Calculations on W substituting for Mo (next to 6 Se) in a sheet of NbMo2Se4Te2 (1 in 6) with HSE06 (remark: doubtful: the cells may differ in a second way, such as a distortion that only some of them made, so their differences needn't come from the stated change) yield a mean density of states in a window of roughly ±0.4 eV centred on E_F of 0.372 states/eV per atom.